## otherwise H-passivated 4H-SiC(000-1) surface with bilayer-high steps, reaction B(CH3)3(g) → B(CH3)2* + CH3* (dissociative adsorption; B(CH3)2 goes to the C atom and CH3 to the Si atom) at an atom of a step's edge and the lower terrace's nearest (bare Si and bare C), cell cross-section 2.62 nm² parallel to the surface
r2SCAN+rVV10 results
r(B-C), bond formed, in the product geometry: 1.62 angstrom
r(C-Si), bond formed, in the product geometry: 1.87 angstrom